First-principles data

r2SCAN predicts that CeIr<sub>2</sub>P<sub>2</sub> (cerium iridium phosphide) [P4/nmm] has a plasma energy of 1.95 eV, a root-mean-square Fermi velocity of 2.06 ×10⁵ m/s, a product of electrical resistivity ρ and carrier mean free path λ of 35.5 ×10⁻¹⁶ Ω m², a plasma frequency along the direction where it is lowest of 1.59 eV, a maximum plasma frequency of 2.52 eV and a ρλ along the most favorable axis of 23.5 ×10⁻¹⁶ Ω m².

r2SCAN predicts that Sc<sub>2</sub>ZrPtO (scandium zirconium platinum oxide) [P4/mmm] has a plasma energy of 4.01 eV, a root-mean-square Fermi velocity of 3.59 ×10⁵ m/s, a product of electrical resistivity ρ and carrier mean free path λ of 12.4 ×10⁻¹⁶ Ω m², a plasma frequency along the direction where it is lowest of 3.61 eV, a maximum plasma frequency of 4.20 eV and a ρλ along the most favorable axis of 11.1 ×10⁻¹⁶ Ω m².

r2SCAN predicts that intermetallic Rh<sub>3</sub>PdSn<sub>2</sub> [Pmc2<sub>1</sub>] has a plasma energy of 2.80 eV, a root-mean-square Fermi velocity of 3.20 ×10⁵ m/s, a product of electrical resistivity ρ and carrier mean free path λ of 22.0 ×10⁻¹⁶ Ω m², a plasma frequency along the direction where it is lowest of 2.47 eV, a maximum plasma frequency of 3.37 eV and a ρλ along the most favorable axis of 15.8 ×10⁻¹⁶ Ω m².

r2SCAN gives intermetallic Zr<sub>2</sub>Co<sub>3</sub> [Immm] a plasma energy of 2.61 eV, a root-mean-square Fermi velocity of 2.08 ×10⁵ m/s, a product of electrical resistivity ρ and carrier mean free path λ of 16.9 ×10⁻¹⁶ Ω m², a plasma frequency along the direction where it is lowest of 2.05 eV, a maximum plasma frequency of 3.26 eV and a ρλ along the most favorable axis of 12.7 ×10⁻¹⁶ Ω m².